Computed values

formula  space group  case  theory  remark  result
Co at the (11-21)[1-100] symmetric tilt grain boundary in hcp Ru  -  substituting for Ru, 4.77 solute atoms per nm²  LDA  the functionals differ on the solute's moment  μ(Co solute) 0.00 Bohr magnetons
rs-AlN with 12.5 cation% Sc  -  stress-free, one quasi-random Al42Sc6N48 cell  HSE06 on r2SCAN+rVV10 geometries  not checked against measurements  valence band offset relative to the wurtzite phase (anion-aligned) 1.04 eV; ΔE_c relative to wurtzite (anion-aligned) -0.44 eV
HfO2 in the tetragonal P42/nmc phase with 12.5% scandium and 12.5% niobium substitution on the cation sublattice  -  stress-free, one quasi-random Hf24Sc4Nb4O64 cell  r2SCAN+rVV10  -  average volume per cation 32.93 Å³
isolated neutral He–Zr diatomic system  -  lowest electronic state found, relative to the separate atoms  scalar-relativistic r2SCAN  not checked against measurements; r2SCAN's free Zr atom has a configuration that isn't the lowest in CCSD(T)  interaction energy at a separation of 2 Å 0.206 eV; interaction energy at a separation of 2.2 Å 0.103 eV; interaction energy at a separation of 2.4 Å 0.067 eV
surface reaction CH3CH2CH_ads → CH3CH2C_ads + H_ads on TiN(100), N/Ti termination  -  -  rev-vdW-DF2  -  C-H separation at the saddle point for the dissociating bond 2.03 angstrom; TS imaginary mode frequency with a frozen slab (absolute value) 360 cm^-1; transition-state net Bader charge of the adsorbate -0.36 e; zero-point vibrational energy correction to the forward reaction barrier -0.15 eV
silanol-terminated SiO2 (α-cristobalite, (101) face) with 4.9 single ≡Si–OH sites per nm²  -  Hf atom (in Cl3HHfLaO2; bonded to O and 3 Cl, and to O of the surface) of the adsorbed product of the step La-O-H* + HfCl4 → La-O-HfCl3* + HCl (earlier: LaCp3 binds at O-H and loses Cp as CpH, then H2O replaces the grafted group's Cp with OH, releasing CpH (twice)), coverage 0.61 per nm²  r2SCAN ΔSCF on r2SCAN+rVV10 geometries  not checked against measurements; the product may have lower forms; less sure for a transition metal in a compound  Hf 4f7/2 binding-energy shift excluding final-state relaxation, relative to Hf coordinated to 4 Cl in gaseous HfCl4 -1.23 eV
β-Si3N4  -  B_Si–P_Si center, charge -1, spin 1/2, about C1 symmetry, nucleus: N with 1 P at 1.71 Å and 2 Si at 1.74 to 1.75 Å, 1.71 Å from the atom with the most spin  DD-PBE0 on HSE06 geometries  this charge is never the stable one  ¹⁴N isotropic hyperfine coupling constant 49.0 MHz; dipolar hyperfine coupling T of ¹⁴N (A∥ = A_iso + 2T) 2.10 MHz; quadrupolar coupling constant C_Q for nitrogen-14 -2.87 MHz; Voronoi spin population of the atom 0.071 electrons
gas-phase reaction CH2CHI → CH2CH + I  -  -  PBE0-D3(BJ)  -  reaction enthalpy Δ_rH at T = 298 K 265.7 kJ/mol; entropy change on reaction at a temperature of 298 K and a pressure of 1 bar 131 J/(mol K)
trisilylamine adsorbed on a free monolayer of MoS2  -  coverage 0.72 per nm², intact  rev-vdW-DF2//r2SCAN+rVV10  not checked against measurements  binding energy to the surface (negative if bound) -0.48 eV
Be-doped wurtzite Al0.75Sc0.25N with 6.25% cation substitution and compensating N vacancies on 2.08% of N sites  -  stress-free, one quasi-random Al33Sc12Be3N47 cell  PBEsol  the same calculation in HSE06 missed its lab check  computed energy gap (counting any defect levels) 2.16 eV
Al(CH3)I* dissociation into AlI* and CH3* on the Al/Sc-terminated Al3Sc(111) surface  -  -  r2SCAN+rVV10//rev-vdW-DF2  the same calculation in rev-vdW-DF2 missed its lab check  activation energy from the adsorbed reactant 1.18 eV
the reaction CH3CC* → CH2CC* + H* on Al-terminated θ-CuAl2(001)  -  -  optB88-vdW//rev-vdW-DF2  not checked against measurements; the surface itself rearranges  surface reaction energy ΔE, each adsorbate in its own cell -0.08 eV
Al-substituted R3m InGaZnO4 (Zn-site fraction 4%, dopant density 4.9×10²⁰ cm⁻³)  -  crystal with Ga and Zn in separate layers, periodic array of neutral dopants, at the undoped r2SCAN lattice, no spin-orbit coupling  r2SCAN  not checked against measurements  rms electron–defect scattering matrix element of the dopant multiplied by supercell volume Ω, for q = 0.50 Å⁻¹ at 0.80 eV from the conduction band edge 22 eV Å³
amorphous In-Ga-Zn-O (In:Ga:Zn = 5:1:3)  -  O atom (bonded to 1 In, 1 Ga and 2 Zn at 1.86 to 2.43 Å), defect-free, quenched sample 1  r2SCAN with semicore states  such values missed their lab check; a learned potential made the glass  ¹⁷O QCC (C_Q) -2.83 MHz
hexagonal La2O3  -  V_O–H_i center, in its lowest form at each charge  DD-r2SCAN  the supercell may bias an open shell's anisotropy; not checked against measurements  lowest of the three principal elastic dipole components, charge -3, Fermi level pinned to the VBM (positive = lattice dilation) 6.1 eV; middle eigenvalue of the elastic dipole tensor, charge state -3, E_F at the valence band maximum (positive for lattice expansion) 13.2 eV; P_max(q = -3, E_F = E_VBM), largest eigenvalue of the elastic dipole tensor (positive = expansion) 13.2 eV
gas-phase reaction GaF3(SMe2) → GaF3 + Me2S  -  -  a collision-limit estimate on CCSD(T)//PBE0-D3(BJ)  not checked against measurements  log10 of an upper bound on the high-pressure rate constant in s⁻¹ at 200 °C 3.5; log10 of an upper bound on the high-pressure rate constant in s⁻¹ at 300 °C 6.0; log10 of an upper bound on the high-pressure rate constant in s⁻¹ at 400 °C 7.7
gas-phase dissociative electron attachment e⁻ + GaMe2(SiCl3) → GaMe2⁻ + SiCl3  -  -  B2GP-PLYP-D3(BJ)//ωB97X-D3(BJ)  not checked against measurements  thermochemical onset at 0 K 2.21 eV
α-Al2O3  R-3c  Se on O's site, net spin 1 μB at charge +5 and 0 μB at charge +4  HISS  it has rearranged away from the named sites; an unsure charge correction; this method missed its lab check  (5+/4+) thermodynamic transition level above the valence band edge 1.61 eV; (5+/4+) thermodynamic transition level below the conduction band edge 7.83 eV
ordered In0.75Al0.25As  P-43m, No. 215  B_As, an ordered alloy  DD-RSH-CAM  a further charge may be stable  most positive stable charge state 0.00 e; lowest stable net charge -2 e
tetragonal (P42/nmc) HfO2 with Ca on 3.12% of the cation sites and compensating vacancies on 1.56% of the O sites  -  clamped to the polar phase's (001) plane at 0% biaxial strain, in its own lowest orientation, one quasi-random Hf31CaO63 cell  HSE06 on r2SCAN+rVV10 geometries  not checked against measurements  energy of the highest filled state with respect to the polar Pca2_1 film's, with the anions as the alignment reference -0.06 eV; E_CBM − E_CBM(polar Pca21 film), aligned at the anions 0.53 eV
substitutional Si_Hf defect in an o-Hf0.5Zr0.5O2 stack with TiN(111) contacts on both sides and 5.6×10¹⁴ cm⁻² of additional O  -  2.0 Å from the electrode's outer plane at interface 1, at a site bonded to 7 O, 6.3×10¹³ per cm²  LAK  one site in one model; the defect moves or rebonds away from this site  electrons donated by the defect to the electrode (Bader) -0.70; QTAIM atomic charge of Si 0.72 e
hafnon (HfSiO4)  -  Ge_Hf, in its lowest form at each charge  HSE06  the supercell may bias an open shell's anisotropy; not checked against measurements  E_f(strained) − E_f(unstrained) for q = +1 at E_F = E_VBM, hydrostatic ΔV/V_0 = -1.5% -167 meV; E_f(strained) − E_f(unstrained) for q = +1 at E_F = E_VBM, hydrostatic ΔV/V_0 = +1.5% 149 meV; formation enthalpy change of the defect in charge state +1 with -2% equibiaxial strain in the (001) plane, Fermi energy at the valence-band edge -659 meV; formation enthalpy change of the defect in charge state +1 with +2% equibiaxial strain in the (001) plane, Fermi energy at the valence-band edge 531 meV; ΔE_form (-1% strain, uniaxial stress ∥ [100], q = +1, E_F at VBM, most stable orientation) -173 meV; ΔE_form (+1% strain, uniaxial stress ∥ [100], q = +1, E_F at VBM, most stable orientation) 113 meV
cubic Y2O3  Ia-3  vacancy of O next to a vacancy of O, in its lowest form at each charge  r2SCAN  the supercell may bias an open shell's anisotropy; not checked against measurements  lowest of the three principal elastic dipole components, charge +1, Fermi level pinned to the VBM (positive = lattice dilation) -0.7 eV; middle eigenvalue of the elastic dipole tensor, charge state +1, E_F at the valence band maximum (positive for lattice expansion) 2.6 eV; P_max(q = +1, E_F = E_VBM), largest eigenvalue of the elastic dipole tensor (positive = expansion) 3.0 eV
dissociative electron attachment to gas-phase AsH yielding H⁻ and As  -  -  PBE0-D3(BJ)//ωB97X-D3(BJ)  not checked against measurements  thermochemical onset at 0 K 2.15 eV